* V3Te2Se4 (space group Cm): MACE-MPA-0 (machine-learned potential) (remark: doubtful: it includes the strain energy of another functional's geometry) formation energy -0.57 eV/atom
* InSnSb (space group P3m1), (11-20) surface, 10.7 Å film: PBEsol work function 4.16 eV
* cinnabar-type HgSe, Sn dopant on a Hg site, 1 in 12: HSE06 computed widest gap near the Fermi level 0.720 eV, computed gap between filled and empty levels 0.720 eV [experiment: undoped HgSe (F-43m): band gap = 0.0 eV (zero-gap material)]
* Al3Ga2PAs4 (space group Imm2), (100) surface, 8.0 Å film: HSE06 computed smallest direct gap 2.252 eV